Q: What does hybrid DFT (HSE06) give for N_C-Va_C in cubic diamond (C) (charge -1, spin 1, about C3v symmetry, nucleus: C with 4 C at 1.53 to 1.55 Å, 2.44 Å from the atom with the most spin, mean of 3 alike)?
A: The ¹³C hyperfine tensor eigenvalue with the smallest absolute value is 11.8 MHz, the ¹³C hyperfine tensor eigenvalue with the second-largest absolute value is 12.0 MHz, the principal ¹³C hyperfine coupling constant of largest magnitude is 17.2 MHz and the core spin-polarisation contribution to the ¹³C Fermi contact term is -1.60 MHz.

Q: What does hybrid DFT (HSE06) give for O_C-Va_C in β-SiC (3C polytype, charge +1, spin 1/2, about Cs symmetry, nucleus: C with 4 Si at 1.86 to 1.91 Å, 1.88 Å from the atom with the most spin, mean of 2 alike)?
A: The ¹³C hyperfine tensor eigenvalue with the smallest absolute value is 9.33 MHz, the ¹³C hyperfine tensor eigenvalue with the second-largest absolute value is 9.61 MHz, the principal ¹³C hyperfine coupling constant of largest magnitude is 16.0 MHz and the core spin-polarisation contribution to the ¹³C Fermi contact term is -1.80 MHz.

Q: What does hybrid DFT (HSE06) give for C_O-Mg_Si in quartz (SiO2) (P3221) (charge -1, spin 1/2, about C1 symmetry, nucleus: C with 1 O at 1.40 Å, 1 Si at 1.79 Å and 1 Mg at 2.06 Å, part of the defect and with the most spin)?
A: The ¹³C hyperfine tensor eigenvalue with the smallest absolute value is 13.5 MHz, the ¹³C hyperfine tensor eigenvalue with the second-largest absolute value is 18.8 MHz, the principal ¹³C hyperfine coupling constant of largest magnitude is 222 MHz and the core spin-polarisation contribution to the ¹³C Fermi contact term is -77.2 MHz.

Task: estimate the hybrid DFT (HSE06) result for C_O-H_i in alpha-Al2O3 (R-3c) (charge 0, spin 1/2, about C1 symmetry, nucleus: C with 1 H at 1.09 Å and 4 Al at 1.96 to 2.08 Å, part of the defect and with the most spin).
Answer: ¹³C hyperfine tensor eigenvalue with the smallest absolute value -17.2 MHz, ¹³C hyperfine tensor eigenvalue with the second-largest absolute value -18.6 MHz, principal ¹³C hyperfine coupling constant of largest magnitude 184 MHz and core spin-polarisation contribution to the ¹³C Fermi contact term -74.7 MHz

Q: What does hybrid DFT (HSE06) give for C_N in w-AlN (charge +1, spin 1, about C1 symmetry, nucleus: C with 4 Al at 1.97 to 2.15 Å, part of the defect and with the most spin)?
A: The ¹³C hyperfine tensor eigenvalue with the smallest absolute value is -42.9 MHz, the ¹³C hyperfine tensor eigenvalue with the second-largest absolute value is 44.5 MHz, the principal ¹³C hyperfine coupling constant of largest magnitude is 45.3 MHz and the core spin-polarisation contribution to the ¹³C Fermi contact term is -66.0 MHz.

Task: estimate the hybrid DFT (HSE06) result for C on Si's site next to P on Si's site in beta-Si3N4 (P63/m) (charge 0, spin 1/2, about C1 symmetry, nucleus: C with 3 N at 1.44 to 1.46 Å, part of the defect and with the most spin).
Answer: ¹³C hyperfine tensor eigenvalue with the smallest absolute value 96.2 MHz, ¹³C hyperfine tensor eigenvalue with the second-largest absolute value 96.8 MHz, principal ¹³C hyperfine coupling constant of largest magnitude 332 MHz and core spin-polarisation contribution to the ¹³C Fermi contact term -94.8 MHz

Task: estimate the hybrid DFT (HSE06) result for C_Si-H_i in zinc-blende SiGe (an ordered alloy, charge 0, spin 1/2, about C3v symmetry, nucleus: C with 1 H at 1.11 Å and 3 Ge at 2.05 Å, part of the defect, 3.27 Å from the atom with the most spin).
Answer: ¹³C hyperfine tensor eigenvalue with the smallest absolute value 93.5 MHz, ¹³C hyperfine tensor eigenvalue with the second-largest absolute value 93.5 MHz, principal ¹³C hyperfine coupling constant of largest magnitude 112 MHz and core spin-polarisation contribution to the ¹³C Fermi contact term -5.14 MHz